Computed values

We ran transition-state theory on ωB97M-V//PBE0-D3(BJ) on the gas-phase reaction ZnMe(vinyl) → ZnHMe + C2H2 (remark: not checked against measurements) and found that its log10(k∞/s⁻¹) at 200 °C is -13.3, its log10(k∞/s⁻¹) at 300 °C is -8.6 and its log10(k∞/s⁻¹) at 400 °C is -5.3.